Al4Cu7Y2Zr2 (space group No. 35) | r²SCAN | decomposition energy ΔEd (compound minus competing phases) 47 meV/atom
Cl6SnZn (space group No. 149) | r²SCAN+rVV10 | decomposition energy ΔEd (compound minus competing phases) 59 meV/atom